Formula, Space group, Case, Theory, Remark, Result
orthorhombic La2AuCu, "Pmc21, orthorhombic", -, hybrid DFT (HSE06), -, formation energy from the elements -0.52 eV per atom
Sr5LaN4, C2/m, +1% biaxial strain in the (100) plane, DFT (r2SCAN), -, distance from Sr to its farthest first-shell neighbor 2.779 Å
trigonal TlRhCrO6, "P312, trigonal", -, SevenNet-0 (machine-learned potential), without LO-TO splitting, highest Γ-point phonon frequency 542 cm⁻¹
monoclinic ordered KInS1.5Te0.5, "C2, monoclinic", -, DFT-PBEsol, -, conduction-band effective mass 0.30 m₀